DFT results

When CoVP2(11-20) [No. 194] (film thickness 8.2 Å) is calculated with GGA-PBE, the WF is 5.00 eV.
We ran r2SCAN meta-GGA on a slab cut parallel to the (001) plane of dicopper antimonide (Cu2Sb) (thickness t ≈ 12 Å) and found that its WF is 4.71 eV.
When a 2D sheet of TaMoSe4 [No. 8] (1-layer slab) is calculated with DFT-LDA, the WF is 5.65 eV.
We ran WC on rock-salt lanthanum phosphide(001) (film thickness 12.1 Å) and found that its WF is 3.71 eV.
We ran GGA-PBE on WGeSi(010) [No. 63] (film thickness 16.1 Å) and found that its WF is 4.30 eV.
Experiment gives Ag (phase not stated) a work function of 4.3 eV (average of many determinations). When 4H-silver(0001) [No. 194] (film thickness 4.8 Å) is calculated with GGA-PBE, the WF is 4.58 eV.
We ran DFT-LDA on a slab cut parallel to the (0001) plane of cobalt (Co) (~10 Å thick, outermost Co replaced by Ni) and found that its WF is 4.98 eV.
When a 2D sheet of NbWS4 [No. 51] (1-layer slab) is calculated with rev-vdW-DF2, the WF is 6.07 eV.
When the (010) surface of Pd2Pt4Ge3 [Amm2] (5.8 Å film) is calculated with GGA-PBE, the WF is 5.03 eV.
We ran GGA-PBEsol on a 2D sheet of WVSe4 and found that its WF is 5.37 eV.
We ran DFT-LDA on a (0001) film of Ni2In3 (about 10 Å thick, with Ga for the outermost In) and found that its WF is 4.87 eV.
We ran r2SCAN meta-GGA on a Te atom occupying a S lattice site (site 1 of 3) in a sheet of TaSn2S3Se3 (sublattice concentration 1/9) (remark: doubtful) and found that its WF is 5.42 eV.
We ran GGA-PBEsol on the (001) surface of W2MoSi6 [C222] (6.6 Å film) and found that its WF is 4.36 eV.
When KZn2Ga2(100) [No. 129] (film thickness 6.7 Å) is calculated with GGA-PBE, the WF is 3.05 eV.
When Ge3C(11-20) [No. 156] (film thickness 5.4 Å) is calculated with r2SCAN meta-GGA, the WF is 4.96 eV.
We ran GGA-PBEsol on Sn3STe2(10-10) [No. 164] (film thickness 3.7 Å) and found that its WF is 4.10 eV.